{"compound": "Ti2ZnAl (102) surface", "space_group": "P4/mmm", "method": "r²SCAN", "surface energy [J/m²]": 1.80}
{"compound": "Rb2Ge2S5 (010) surface", "space_group": "C2/c", "method": "r²SCAN", "surface energy [J/m²]": 0.14}
{"compound": "Mn3Si2Se6 (10-13) surface", "space_group": "P-31c", "method": "r²SCAN", "remark": "perhaps lowered by a distortion", "surface energy [J/m²]": 0.53}
{"compound": "MgNi4O8 (0001) surface", "space_group": "R-3m", "method": "r2SCAN+U", "surface energy [J/m²]": 1.10}
{"compound": "MgCd2Te3 (33-1) surface", "space_group": "Cc", "method": "r2SCAN+rVV10", "surface energy [J/m²]": 0.41}
{"compound": "MnCoGe4 (114) surface", "space_group": "I4/m", "method": "r²SCAN", "surface energy [J/m²]": 0.83}
{"compound": "chalcopyrite AgGaSe2 (211) surface", "method": "r²SCAN", "surface energy [J/m²]": 0.46}
{"compound": "Sc2MoO6 (10-11) surface", "space_group": "P321", "method": "r²SCAN", "surface energy [J/m²]": 0.98}
{"compound": "Li3Zn2F7", "space_group": "Cmc21", "system": "(201) surface", "method": "r²SCAN", "surface energy [J/m²]": 0.71}
{"compound": "ScGe2", "space_group": "Cmcm", "system": "(150) surface", "method": "LDA", "surface energy [J/m²]": 1.35}
{"compound": "NaIn2Ga (100) surface", "space_group": "Pnma", "method": "r2SCAN+rVV10", "surface energy [J/m²]": 0.56}
{"compound": "Tm3NiRhIn4 (21-30) surface", "space_group": "P-6", "system": "spin polarization neglected", "method": "r2SCAN+rVV10", "surface energy [J/m²]": 1.58}
{"compound": "Sr4GaSi3 (001) surface", "space_group": "Pmm2", "method": "r²SCAN", "surface energy [J/m²]": 0.41}
{"compound": "V3Mn3Si2", "space_group": "R32", "system": "(01-11) surface", "method": "r²SCAN", "surface energy [J/m²]": 2.33}
{"compound": "UCoSn (20-21) surface", "space_group": "P-62m", "method": "r²SCAN", "surface energy [J/m²]": 1.21}
{"compound": "Cu3TeS2 (20-1) surface", "space_group": "C2/m", "method": "r²SCAN", "surface energy [J/m²]": 0.29}
{"compound": "Cs5ReO6 (20-1) surface", "space_group": "C2/m", "method": "r2SCAN+rVV10", "remark": "may be polar", "surface energy [J/m²]": 0.48}
{"compound": "In4PbBi3 (114) surface", "space_group": "I4/mcm", "method": "r²SCAN", "surface energy [J/m²]": 0.31}
{"compound": "YRu2Al10", "space_group": "Cmcm", "system": "(100) surface", "method": "r²SCAN", "surface energy [J/m²]": 1.38}
{"compound": "ordered AlSe0.5S0.5 (11-20) surface", "space_group": "P3m1", "method": "r2SCAN+rVV10", "surface energy [J/m²]": 0.35}
{"compound": "Ba2PrOsO6", "space_group": "C2/m", "system": "(100) surface", "method": "r²SCAN", "surface energy [J/m²]": 1.06}
{"compound": "Y6As5 (131) surface", "space_group": "C2/m", "method": "r²SCAN", "surface energy [J/m²]": 0.76}
{"compound": "MnSb3 (110) surface", "space_group": "Im-3", "method": "r²SCAN", "surface energy [J/m²]": 0.54}
{"compound": "ordered TeBr0.5Cl0.5 (20-1) surface", "space_group": "C2/m", "method": "r2SCAN+rVV10", "surface energy [J/m²]": 0.14}